We ran r2SCAN on Zn-substituted wurtzite BeO (25% cation-site substitution) (stress-free, one quasi-random Be36Zn12O48 cell, single domain) (remark: not checked against measurements) and found that its 33 component of the piezoelectric stress tensor e is 0.55 C/m2, its 31 component of the piezoelectric stress tensor e is -0.32 C/m2, its 15 component of the piezoelectric stress tensor e is -0.16 C/m2 and its clamped-film piezoelectric coefficient e31,f is -0.48 C/m2.